AM05 gives tetragonal SrLiO2 (#123) (using the SrAgO2 cell parameters) (remark: doubtful) a c-axis Drude plasma frequency of 1.387 eV and a ρ × λ parallel to the c axis of 35.69 10⁻¹⁶ Ω m².